Pd2AgAu9 (P4/mmm) by r²SCAN → states at Fermi level with spin-orbit coupling 0.36 per eV per atom
AgIn6Sn (P-1) by r²SCAN → electrons per atom (filled shells, Ag 4d) 9.7, band centre from the Fermi level (filled shells, Ag 4d) -5.45 eV, electrons per atom (filled shells, In 5s) 1.3, band centre from the Fermi level (filled shells, In 5s) -5.02 eV, electrons per atom (filled shells, In 5p) 1.8, band centre from the Fermi level (filled shells, In 5p) -3.17 eV
TaZn5 (Cmmm) by r²SCAN → mean Bader basin volume (Ta) 16.3 Å³, mean Bader basin volume (Zn) 14.2 Å³
NiSeO3 (Pnma) by r2SCAN+U → electron density of states mass 6.0 m_e, effective density of conduction states at 300 K 3.7e+20 per cm³, distance to the next conduction band of its spin 0.00 eV, hole mass 3.3 m_e, hole density of states mass 5.1 m_e, effective density of valence states at 300 K 2.9e+20 per cm³
ZrAgZn14 (Amm2) by r²SCAN → formation energy -0.04 eV per atom
KTlAs2O7 (P1) by r²SCAN → mean Bader charge (K) 0.90 e, mean Bader charge (Tl) 1.80 e, mean Bader charge (As) 2.80 e, mean Bader charge (O) -1.18 e
ScCdSn (Cmmm) by r²SCAN → resistivity times mean free path along worst axis 21.8 ×10⁻¹⁶ Ω m²
Li3AmTe3 (R-3) by HSE → calculated least direct gap 0.78 eV
SrRhAgGe (P4/nmm) by r²SCAN → electrons per atom (filled shells, Rh 4d) 8.4, band centre from the Fermi level (filled shells, Rh 4d) -3.00 eV, electrons per atom (filled shells, Ag 4d) 9.9, band centre from the Fermi level (filled shells, Ag 4d) -4.84 eV, electrons per atom (filled shells, Ge 4s) 1.5, band centre from the Fermi level (filled shells, Ge 4s) -8.99 eV
Zr5MnZn4 (P4/mmm) by r²SCAN → shear modulus 42.1 GPa, Young's modulus 111 GPa, Poisson ratio 0.32, density 6.95 g/cm³, hydrostatic bulk modulus 103 GPa, universal anisotropy index 2.2
Mg8RhPd2 (Immm) by r²SCAN → calculated band gap 0.00 eV
NaVF4 (P21/c) by r2SCAN+U shifted to the HSE06 gap → refractive index at 589 nm (at 4° from c) 1.45, refractive index at 589 nm (nearly perpendicular to the bc plane) 1.51, refractive index at 589 nm (along b) 1.52
Ta4Nb2Mo (P-1) by r²SCAN → elastic constant (C11) 262 GPa, elastic constant (C12) 173 GPa, elastic constant (C13) 164 GPa, elastic constant (C22) 268 GPa, elastic constant (C23) 172 GPa, elastic constant (C33) 273 GPa
CsCaTiBr6 (C2) by r2SCAN+U+rVV10 shifted to the HSE06 gap → refractive index at 589 nm (at 30° from c) 1.77, refractive index at 589 nm (at 31° from a) 1.78, refractive index at 589 nm (along b) 1.80
Cs2SnH4F10 (P2_1/c) by r²SCAN → calculated least direct gap with spin-orbit coupling 6.81 eV
Hf2ZrNi2Pt2As4 (Pm) by r²SCAN → mean Bader basin volume (Hf) 13.5 Å³, mean Bader basin volume (Zr) 13.2 Å³, mean Bader basin volume (Ni) 12.6 Å³, mean Bader basin volume (Pt) 21.0 Å³, mean Bader basin volume (As) 20.0 Å³